DFT results

1. elementary step HCOOH* → HCOO* + H* on C$_2$H$_5$-covered Ru(10$\bar{1}$5) with 5.9 preadsorbed C$_2$H$_5$ per nm², cell cross-section 1.35 nm^2: optB88-vdW//rev-vdW-DF2 (remark: the same calculation in rev-vdW-DF2 missed its lab check on clean surfaces' barriers; the layer rearranges into a higher form than its reference, and a lower one may exist; the layer has a lower arrangement that the search missed; the search may have missed a lower arrangement of the layer) activation energy from the adsorbed reactant 0.24 eV
2. the reaction Al(CH3)2ClI* → Al(CH3)2I* + Cl* on Al/Cu-terminated θ-CuAl2(101): r2SCAN+rVV10//rev-vdW-DF2 (remark: the same calculation in rev-vdW-DF2 missed its lab check) activation energy from the adsorbed reactant 0.22 eV
3. the reaction CH2C(C)OH* → CHC(C)OH* + H* on Ir(100): optB88-vdW//rev-vdW-DF2 (remark: the same calculation in rev-vdW-DF2 missed its lab check) activation energy from the adsorbed reactant 0.56 eV
4. reaction Rh(acac)(cod)* → Rh(acac)* + cod* on Rh(211) precovered with 7.3 CO per nm², 1.78 nm² cell, acac: acetylacetonate, cod: 1,5-cyclooctadiene: RPBE//rev-vdW-DF2 (remark: DFT didn't follow the whole path; the reactant is unbound in this method, so this means little) activation energy from the adsorbed reactant 3.63 eV
5. reaction Mo(PhEt)2* → Mo(PhEt)* + PhEt* on Mo(110) precovered with 0.6 PhEt per nm², 1.75 nm² cell, PhEt: ethylbenzene: optB88-vdW//rev-vdW-DF2 (remark: the same calculation in rev-vdW-DF2 missed its lab check on clean surfaces' barriers; the path may rise further; only an estimate, as no saddle converged) activation energy from the adsorbed reactant 1.01 eV